First-principles data

PbF4 in R-3c by r2SCAN+rVV10 -> calculated band gap 3.01 eV